| Formula | Case | Theory | Remark | ω_harm [cm^-1] |
|---|---|---|---|---|
| α-cristobalite SiO2(101) with 4.9 single silanols per nm² | band of the Si-O stretch of OH bonded to Si (mixed with the motion of the slab's own bonds; one mode per cell) at the reacting site after the step O-HfBr3* + H2S → O-HfBr2(SH)* + HBr (earlier: HfBr4 binds at O-H and loses Br as HBr), 1.6 nm² cell | DFT-PBEsol | such values missed their lab check in r2SCAN+rVV10; the product may have lower forms | 935 |